DFT results

- CaFeO(AsO$_4$) [C2/c, #15]: r²SCAN+U total magnetic moment per atom 0.00 μB/atom
- FeCoSb$_4$ [P2/m, #10]: r2SCAN maximum atomic magnetic moment μ$_{max}$ 1.23 Bohr magnetons, volume magnetization μ$_{0M}$ 0.01 T, Fermi-level spin polarization magnitude 52 %, energy gain of the FM state over the most stable alternative spin configuration -17 meV per magnetic atom
- Sc3Cu2Ga [P-3m1]: r2SCAN total magnetic moment per atom 0.00 μB/atom
- Y6In3O [Cmc21], (001) surface: r2SCAN (remark: on the In side of (001), next to Y) r2SCAN activation energy for dissociation of adsorbed N$_2$ 0.92 eV